* anti-bixbyite magnesium arsenide: r2SCAN+rVV10 shear modulus 31 GPa, Young's modulus 77 GPa
* molybdenum gallium silicide Mo3GaSi5 (space group #5): r2SCAN shear modulus 161 GPa, Young's modulus 386 GPa
* Rb2CuTaTe2Se2 (space group Fdd2): r2SCAN+rVV10 shear modulus 6 GPa, Young's modulus 16 GPa
* lanthanum bismuth tantalum oxide La2BiTaO7 (space group #63): r2SCAN+rVV10 shear modulus 67 GPa, Young's modulus 176 GPa
* Cu2HgSnSe2S2 (space group #5): r2SCAN+rVV10 shear modulus 22 GPa, Young's modulus 60 GPa
* HP1-SiS2 (space group P21/c): r2SCAN shear modulus 8 GPa, Young's modulus 19 GPa
* cesium rubidium lithium telluride Cs3RbLi3Te3 (space group #129): PBEsol shear modulus 7 GPa, Young's modulus 17 GPa
* BiSb2As (space group #160): r2SCAN+D4 shear modulus 25 GPa, Young's modulus 61 GPa
* Mg4TiGe3O12 (space group R-3): r2SCAN shear modulus 102 GPa, Young's modulus 258 GPa
* Hf6Co16Ga7 (space group Fm-3m): r2SCAN shear modulus 89 GPa, Young's modulus 224 GPa
* Ba3Ru2O9 (space group R-3c): r2SCAN shear modulus 31 GPa, Young's modulus 83 GPa
* cobalt vanadium nitride CoV3N4 (space group #194): r2SCAN shear modulus 209 GPa, Young's modulus 509 GPa